compound	space group	theory	RI (long-wavelength limit)	ion-clamped dielectric constant	index of refraction n for 589 nm light	birefringence in the long-wavelength limit	double refraction for 589 nm light	Abbe number
TlK₃Cs₂F₆	#12	r2SCAN shifted to the HSE06 gap	1.57	2.46	1.59	0.013	0.016	43